Calculations on 1-hexyne adsorbed on clean Ru(0001) (1.01 nm² supercell) with transition-state theory on optB88-vdW//r²SCAN+rVV10 (remark: not checked against measurements) yield a kB T² d ln k_des/dT for molecular desorption at 250 °C of 3.18 eV, a base-10 logarithm of the rate constant for desorption of the intact molecule in s⁻¹ at 150 °C of -18.8, a base-10 logarithm of the rate constant for desorption of the intact molecule in s⁻¹ at 250 °C of -11.6, a base-10 logarithm of the rate constant for desorption of the intact molecule in s⁻¹ at 350 °C of -6.7 and a base-10 logarithm of the rate constant for desorption of the intact molecule in s⁻¹ at 450 °C of -3.2.

Calculations on Mo(CO)6 adsorbed on a full inhibitor layer of (dimethylamino)dimethyl(octyl)silane (bound by SiMe2(nOct)(NMe2) + H* → SiC10H23* + C2H7N; 2.7 per nm²), less one molecule per cell, on OH-terminated amorphous Al2O3 (7.2 OH nm⁻²) (1.11 nm² supercell) with transition-state theory on HSE06-D3(BJ)//r²SCAN+rVV10 (remark: not checked against measurements; one patch of a glass that a learned potential made; the slab has a lower form; with estimated vibrations) yield a kB T² d ln k_des/dT for molecular desorption at 250 °C of 0.51 eV, a base-10 logarithm of the rate constant for desorption of the intact molecule in s⁻¹ at 150 °C of 10.3, a base-10 logarithm of the rate constant for desorption of the intact molecule in s⁻¹ at 250 °C of 11.5 and a base-10 logarithm of the rate constant for desorption of the intact molecule in s⁻¹ at 350 °C of 12.3.

Calculations on benzoic acid adsorbed on OH-terminated amorphous HfO2 (6.7 OH nm⁻²) (1.19 nm² supercell) with transition-state theory on HSE06-D3(BJ)//r²SCAN+rVV10 (remark: not checked against measurements; one patch of a glass that a learned potential made) yield a kB T² d ln k_des/dT for molecular desorption at 250 °C of 1.76 eV, a base-10 logarithm of the rate constant for desorption of the intact molecule in s⁻¹ at 150 °C of -2.5, a base-10 logarithm of the rate constant for desorption of the intact molecule in s⁻¹ at 250 °C of 1.6, a base-10 logarithm of the rate constant for desorption of the intact molecule in s⁻¹ at 350 °C of 4.3 and a base-10 logarithm of the rate constant for desorption of the intact molecule in s⁻¹ at 450 °C of 6.2.

Calculations on butylamine adsorbed on OH-terminated amorphous SiO2 (4.1 OH nm⁻²) (1.45 nm² supercell) with transition-state theory on optB88-vdW//r²SCAN+rVV10 (remark: not checked against measurements; one patch of a glass that a learned potential made; the slab has a lower form) yield a kB T² d ln k_des/dT for molecular desorption at 250 °C of 1.44 eV, a base-10 logarithm of the rate constant for desorption of the intact molecule in s⁻¹ at 150 °C of 1.1, a base-10 logarithm of the rate constant for desorption of the intact molecule in s⁻¹ at 250 °C of 4.4, a base-10 logarithm of the rate constant for desorption of the intact molecule in s⁻¹ at 350 °C of 6.6 and a base-10 logarithm of the rate constant for desorption of the intact molecule in s⁻¹ at 450 °C of 8.2.